formula & space group & system & method & remark & result \\
\hline
Pd$_3$Ni$_3$Cd$_2$N$_2$ (palladium nickel cadmium nitride) & P4mm & - & MACE-MPA-0 (machine-learned potential) & doubtful: it relaxed to a cell whose proportions differ from the given one's by over 8% & C$_{44}$ 28.69 GPa \\
Sr2RuTaO6 & P4/mmm & +1.6% biaxial strain in the (001) plane, other dimensions held & r²SCAN & - & net magnetization 0.11 μB/atom \\
Na$_2$Ca$_2$SbAs & Pmm2 & - & MACE-MPA-0 (machine-learned potential) & doubtful: it relaxed to a cell whose proportions differ from the given one's by over 8% & cell volume per atom 27.3 Å³ per atom \\
LiAsBr$_4$ & C2/m & - & PET-OMAD-S+D3(BJ) (machine-learned potential) & - & bulk modulus 23 GPa \\